Calculated properties

- indium oxide (In₂O₃) (C2/m): HSE06 hybrid DFT lattice constant a 13.69 Å, lattice constant b 3.292 Å, lattice constant c 8.283 Å, density 7.574 g/cm³, mean distance to the nearest neighbour 2.128 Å, β of the conventional cell 101.8 ° [lab value: In2O3 (D5_3, Ia-3): density 7.179 g/cm³]
- Al₄NAs₃ (Amm2): r2SCAN meta-GGA lattice constant a 3.783 Å, lattice constant b 7.604 Å, lattice constant c 10.66 Å, density 3.754 g/cm³, mean distance to the nearest neighbour 2.188 Å, shortest distance from As to its first shell of neighbours 2.351 Å